First-principles data

Mg4FeRh6P6 (Im-3m) / r²SCAN / density 6.73 g/cm³ / energy above competing phases 38 meV/atom / cohesive energy 4.55 eV/atom / states at Fermi level 0.24 per eV per atom